DFT results

1. amorphous SiO2 surface with an OH density of 4.1 nm⁻², MoO2Br2 adsorbed on a full inhibitor layer of acetic acid (bound by AcOH + OH* → C2H3O2* + H2O; 3.4 per nm²), supercell area of 1.45 nm²: optB88-vdW//r²SCAN+rVV10 (remark: not checked against measurements; one patch of a glass that a learned potential made; the slab has a lower form) molecular ΔE_ads (negative for binding) -0.91 eV
2. amorphous Si3N4 with 4.3 NH2 and 4.3 NH per nm², (3-aminopropyl)triethoxysilane adsorbed, 1.16 nm² cell: rev-vdW-DF2//r²SCAN+rVV10 (remark: not checked against measurements; crowded by its periodic images; one patch of a glass that a learned potential made; the slab has a lower form) molecular ΔE_ads (negative for binding) -1.25 eV
3. clean (110) surface of tungsten, dichlorobis(cyclopentadienyl)hafnium adsorbed on a full inhibitor layer of (dimethylamino)trimethylsilane (bound by SiMe3(NMe2) → SiC5H14N* + ½ H2; 2.0 per nm²), supercell area of 1.48 nm²: optB88-vdW//r²SCAN+rVV10 (remark: not checked against measurements) molecular ΔE_ads (negative for binding) -0.76 eV
4. clean (111) surface of copper, tetrakis(dimethylamido)hafnium adsorbed on a full inhibitor layer of butyl(dimethylamino)dimethylsilane (bound by SiMe2(nBu)(NMe2) → SiC8H20N* + ½ H2; 1.3 per nm²), supercell area of 1.48 nm²: optB88-vdW//r²SCAN+rVV10 (remark: not checked against measurements) molecular ΔE_ads (negative for binding) -1.09 eV